O$_2$/Ir(111) (methylcyclopentadienyl precoverage 1.2 nm⁻²), 1.61 nm² cell / optB88-vdW//rev-vdW-DF2 (remark: the same calculation in rev-vdW-DF2 missed its lab check on clean surfaces) / adsorption energy, with more negative values meaning stronger binding: -1.76 eV
O$_2$ adsorbed on the Rh(211) surface precovered with 16.9 × 10^14 O atoms/cm², 1.07 nm² cell / RPBE//rev-vdW-DF2 (remark: the same calculation in rev-vdW-DF2 missed its lab check on clean surfaces; the surface itself rearranges; the layer rearranges into a higher form than its reference, and a lower one may exist; the layer has a lower arrangement that the search missed; may include a further rebuilding of the surface; the layer is metastable) / adsorption energy, with more negative values meaning stronger binding: 0.05 eV
Al(CH$_3$CH(CH$_2$)CH$_3$)2Cl on Al/Sc-terminated Al$_3$Sc(111) / rev-vdW-DF2 (remark: this method missed its lab check) / adsorption energy, with more negative values meaning stronger binding: -1.91 eV / formation energy referenced to solid Al and gas-phase CH$_4$, HCl and H$_2$: 2.10 eV
acetylacetone (enol) adsorbed on fluorinated monoclinic HfO2(001), with 7.6 bridging F per nm², coverage 0.95 per nm², intact / HSE06-D3//r²SCAN+rVV10 (remark: not checked against measurements; one of several forms of this termination; the surface is metastable, as it has a lower form) / E$_{ad}$ (negative values indicate attraction to the surface): -1.51 eV
SiHMe3 adsorbed on fluorinated α-Al2O3(0001), with 15.3 bridging F per nm², coverage 0.73 per nm², intact / ωB97M-V//r²SCAN+rVV10 (remark: not checked against measurements) / E$_{ad}$ (negative values indicate attraction to the surface): -0.31 eV
EtCOOH adsorbed on bare θ-TaN(0001), ending in Ta, coverage 1.12 per nm², intact / r²SCAN+rVV10 (remark: this method missed its lab check; the surface is metastable, as it has a lower form; at best metastable, as a reacted form is lower in r2SCAN+rVV10) / E$_{ad}$ (negative values indicate attraction to the surface): -2.89 eV
benzotriazole adsorbed on amorphous Si3N4 with 4.3 NH2 and 4.3 NH per nm², coverage 0.86 per nm², intact / r²SCAN+rVV10 (remark: not checked against measurements; one small patch, and a learned potential made the glass; the surface is metastable, as it has a lower form) / E$_{ad}$ (negative values indicate attraction to the surface): -1.08 eV
CH$_3$NC(CH$_3$)NCH$_2$ adsorbed on Ru/Si-terminated CsCl-type RuSi(110) / r²SCAN+rVV10//rev-vdW-DF2 (remark: the same calculation in rev-vdW-DF2 missed its lab check) / adsorption energy, with more negative values meaning stronger binding: -2.47 eV / formation energy relative to CH$_4$(g), NH$_3$(g) and H$_2$(g): 4.45 eV